Calculated properties

Compound & Symmetry & Case & Theory & Result \\
\hline
orthorhombic Ba2Pt3 & #64 & (110) surface plane, 9.7 Å film & BEEF-vdW & electronic DOS in a window of about ±0.2 eV centered on the Fermi energy 0.400 states/eV per atom \\
hexagonal Mg10Zn3Ga3 & #189 & - & r²SCAN+rVV10 & electronic DOS in a window of about ±0.4 eV centered on the Fermi energy 0.339 states/eV per atom \\